Formula	Symmetry	Functional	Worst-axis ρ0λ [×10⁻¹⁶ Ω m²]
AuPtY2	Amm2	DFT (r2SCAN)	24.6